Calculations on the (110) face of AlCuCoTi (P4mm, no. 99) (film thickness 7.9 Å) with PBE yield a work function φ of 4.23 eV.
Calculations on the (100) face of NiVHfSi2 (I-4m2, no. 119) (film thickness 7.5 Å) with RPBE yield a work function φ of 4.16 eV.